First-principles data

r2SCAN+rVV10//rev-vdW-DF2 run on reaction Rh(cod)(Cp)* → Rh(Cp)* + cod* on Rh(111) precovered with 5.7 NH per nm², 1.57 nm² cell, cod: 1,5-cyclooctadiene (remark: the same calculation in rev-vdW-DF2 missed its lab check on clean surfaces' barriers; DFT didn't follow the whole path; the slab's lower magnetic state isn't used; it binds differently on the clean surface; the clean surface's value is doubtful) finished: change in apparent activation energy relative to the clean surface, both measured from the gas phase = 1.27 eV
binary-encounter-Bethe (BEB) theory on Hartree-Fock orbitals with an ωB97M-V threshold run on gaseous GeCl(NMe2), name: chloro(dimethylamido)germanium (remark: not checked against measurements) finished: maximum total electron-impact ionization cross section = 14.3 Å², electron energy at the peak of the ionisation cross section = 70 eV
scalar-relativistic r2SCAN run on isolated neutral Kr–Tl diatomic system, lowest electronic state found, relative to the separated-atom limit (remark: not checked against measurements) finished: interaction energy at a separation of 0.8 Å = 668.1 eV, interaction energy at a separation of 0.9 Å = 414.0 eV, interaction energy at a separation of 1 Å = 261.7 eV
HSE06 (partly with r2SCAN force constants) + T-matrix and Boltzmann transport run on zinc indium gallium oxide ZnInGaO4 (space group No. 160), Se dopant on an O site, 1×10^20 uncharged defects per cm³ at O positions with 1 Ga and 3 Zn in the first shell, ordered lattice, mean over all directions (remark: the same calculation in r2SCAN missed its lab check; the real, disordered material conducts heat much less well) finished: κ_lat(200 K) = 31.2 W m-1 K-1, κ_lat(400 K) = 14.4 W m-1 K-1, κ_lat(600 K) = 9.52 W m-1 K-1
rev-vdW-DF2 run on beta1-ZnNi (space group No. 123) (remark: not checked against measurements) finished: E_f = -0.26 eV atom⁻¹
r2SCAN-D4//PBE0-D3(BJ) run on gas-phase reaction Bi(NMe2)2 → Bi(NMe2) + NMe2 (remark: not checked against measurements; a ground state's spin is unsure) finished: ΔH_diss(298 K) of the bond = 117.8 kJ/mol
DFT-PBEsol run on intermetallic ScNi2In (space group No. 225) (remark: not checked against measurements) finished: squared free-carrier (Drude) plasma energy = 28.3 eV²
r2SCAN+rVV10 run on Mo (110), bare, reaction C4H10N* → C4H9N + H* at a full inhibitor layer of butylamine (bound by BuNH2 → C4H10N* + ½ H2; 5.9 per nm²), simulation cell cross-section 1.54 nm² finished: Bader charge on the reacting C atom in the transition state = 0.22 e, Bader charge on the reacting N atom in the transition state = -1.25 e, Bader charge on the reacting H atom in the transition state = -0.28 e
B2GP-PLYP-D3(BJ)//ωB97X-D3(BJ) run on gas-phase dissociative ionization e⁻ + HfBr(NMe2)3 → Hf(NMe2)3 + Br⁺ + 2 e⁻ (remark: not checked against measurements) finished: thermochemical threshold at 0 K = 16.79 eV
LAK on r2SCAN geometries run on non-crystalline In–Ga–Zn oxide with [In]:[Ga]:[Zn] = 4:2:3, O atom (bonded to 2 In and 2 Zn; 2.54 Å from the defect) at an O vacancy holding one H (charge -1; as H on metal; the missing O was bonded to 1 In, 1 Ga and 1 Zn; nearest metals Ga at 1.4 Å, In at 1.8 Å, Zn at 2.2 Å, In at 3.2 Å and Zn at 3.3 Å) (remark: such values missed their lab check; a learned potential made the glass; it may ionize in a larger cell; metals trap two of the electrons, and in HSE06 such forms are almost never as stable as charge +1) finished: ¹⁷O NMR quadrupolar coupling parameter C_Q = 2.39 MHz
HSE06 ΔSCF on r2SCAN+rVV10 geometries run on bare Si(100) p(2×2) surface with tilted dimers, F atom (in BF2; bonded to B; one of 2 alike) of reacted BF3 (split into BF2 (on Si) and F (on Si)), adsorbed at an areal density of 0.85/nm² (remark: its lab check passed, but had no case like this; other products may be lower) finished: E_B(F 1s) (adsorbate-free surface E_vac = 0, calibrated to one experimental line) = 691.85 eV
RPBE//r2SCAN+rVV10 run on methyl-capped low-cristobalite SiO2(101) with 2.4 trimethylsiloxyl groups and 2.4 OH per nm², etch step (*O)Si(CH3)3 + FNO(g) → (*O)SiF(CH3)2 + CH3(NO)(g) (FNO replacing CH3), 1.63 nm^2 surface supercell (remark: not checked against measurements; a better way to the gas may need less; a structure isn't fully relaxed) finished: desorption energy of the volatile product = -0.16 eV
transition-state theory on optB88-vdW//r2SCAN+rVV10 run on TiN (100), bare, reaction [C5HF6O2]* + Ru(EtCp)2 → EtCp* + [C5HF6O2]Ru(EtCp)* (Ru(EtCp)2 = bis(ethylcyclopentadienyl)ruthenium) at a full inhibitor layer of hexafluoroacetylacetone (enol) (bound by Hhfac → C5HO2F6* + ½ H2; 2.8 per nm²), in-plane cell area 1.78 nm², pressure of the gas 10 Pa (remark: not checked against measurements; from a constrained structure, not a true saddle; its electronic state is in doubt; with estimated vibrations) finished: log10 of the rate constant from the adsorbed state in s⁻¹ at 250 °C = -69.0
r2SCAN+rVV10 run on freestanding (011)-oriented Hf0.5Zr0.5O2 thin film 12 cation layers thick, cut from the ferroelectric orthorhombic Pca2_1 phase, polarization along c, alternating Hf and Zr planes, 1 F⁻ adsorbed on the positive surface and as many O replaced by F on the negative surface per 37 Å² cell (remark: not checked against measurements) finished: average Bader charge per cation in cation layer 7 from the P+ surface = 2.67 e, average Bader charge per cation in cation layer 8 from the P+ surface = 2.67 e, average Bader charge per cation in cation layer 9 from the P+ surface = 2.67 e, average Bader charge per cation in cation layer 10 from the P+ surface = 2.67 e, average Bader charge per cation in cation layer 11 from the P+ surface = 2.69 e, average Bader charge per cation in cation layer 12 from the P+ surface = 2.62 e
r2SCAN-D4//ωB97X-D3(BJ) run on HfF⁺ formation from gas-phase HfF2 (e⁻ + HfF2 → HfF⁺ + F + 2e⁻) (remark: not checked against measurements; the spin-orbit correction may lower a closed shell slightly too much) finished: thermochemical threshold at 0 K = 13.87 eV
a mean-field microkinetic model on rev-vdW-DF2 (worse than guessing on published processes) run on thermal ALD of PtSi on Si-terminated PtSi(011) (axes b < a < c) from Pt(MeCp)(CH3)3, then SiH2I2, doses: 10 Pa for 2 s then 100 Pa for 10 s, with 5 s purges (remark: this model missed its lab check; growth from the precursor alone may be false; the model has no sink for the precursor's carbon, so any that stays limits growth; saturation is unsure, as dense layers rebuild the surface; no growth of PtSi, with solid C favoured; that may be false, as this functional puts deposition too far uphill) finished: net Pt GPC at 200 °C = 0.00 atoms/nm², net Si GPC at 200 °C = 0.00 atoms/nm², net Pt GPC at 300 °C = 0.00 atoms/nm², net Si GPC at 300 °C = 0.00 atoms/nm²
r2SCAN+rVV10 run on trimethylindium molecule adsorbed on the bare (110) surface of RuAl, coverage 1.00 × 10¹⁴ cm⁻², molecular state (remark: this method missed its lab check; at best metastable, as a reacted form is lower in r2SCAN+rVV10) finished: adsorption energy, negative when adsorption is favourable = -1.56 eV
PBE0-D3(BJ)/SMD//B3LYP-D4 run on hydrolytic scission by liquid water of the silicon–nitrogen bond in SiH2(NH2)-NHSiH3 (a cluster representing hydrogen-rich nitride or polysilazane), microsolvated by 3 additional waters, in pure water, associative channel (remark: this method missed its lab check; in ωB97M-V/SMD it lies below a neighboring minimum, so is no barrier from that side) finished: ΔG(TS3, H transfer) vs. separated reactants at 25 °C = 13.6 kJ/mol
ωB97M-V//PBE0-D3(BJ) run on gas-phase reaction Hf(NHtBu)(OMe)3 → Hf(OMe)3 + NHtBu (remark: not checked against measurements) finished: ΔH_diss(298 K) of the bond = 410.6 kJ/mol, reaction Gibbs energy, Δ_rG, at T = 298 K and p = 1 bar = 345 kJ/mol, reaction Gibbs energy, Δ_rG, at T = 500 K and p = 1 bar = 297 kJ/mol, reaction Gibbs energy, Δ_rG, at T = 700 K and p = 1 bar = 249 kJ/mol
r2SCAN-D4//ωB97X-D3(BJ) run on protolytic cleavage of a ligand from NbCl5 by (CH3)2NNH2 yielding Nb(CH3N(CH3)NH)Cl4 and HCl in the gas phase (remark: the same calculation in ωB97M-V missed its lab check on activation energies) finished: Δ‡H at 298 K (singlet PES, referenced to separated reactants) = -24.0 kJ/mol
r2SCAN+rVV10 run on Cu(110) slab, initially bare, with N surface coverage of 8.4 atoms per square nanometre, 0.72 nm^2 surface supercell (remark: a rebuilt layer, which a real surface needn't reach; this method missed its lab check on level shifts) finished: work function = 5.00 eV, change in work function from the unmodified surface = 0.46 eV
HSE06 on r2SCAN geometries run on an extra Al atom in silicon-rich hydrogenated amorphous silicon nitride (SiN:H) with 13% H, charge +3, Fermi level at mid-gap, mean over cells' lowest sites (remark: not checked against measurements; the glass is a bond-switching model) finished: solution energy referenced to the isolated Al atom = 0.05 eV
LAK on r2SCAN geometries run on non-crystalline In–Ga–Zn oxide with [In]:[Ga]:[Zn] = 1:3:6, Ga atom (bonded to 4 O; 2.98 Å from the defect) at interstitial H (charge -1; as a hydroxyl; nearest metals Zn at 2.5 Å, Zn at 2.6 Å, In at 2.7 Å, Ga at 3.0 Å and Zn at 3.0 Å) (remark: such values missed their lab check; a learned potential made the glass; it may ionize in a larger cell; metals trap two of the electrons, and in HSE06 such forms are almost never as stable as charge +1; includes a lasting rearrangement of the glass) finished: C_Q(⁷¹Ga) = 19.5 MHz
DFT-PBEsol run on 4H-SiC (space group No. 186), Cu interstitial, 4H, q = +1 (remark: from a small supercell, whose images affect the defect strongly) finished: d_Cu–C (4 nearest C) = 1.96 Å, Cu–C bond-stretching force constant (4 nearest C neighbours) = 9.6 eV/Å², d_Cu–Si (6 nearest Si) = 2.30 Å, Cu–Si bond-stretching force constant (6 nearest Si neighbours) = 5.8 eV/Å²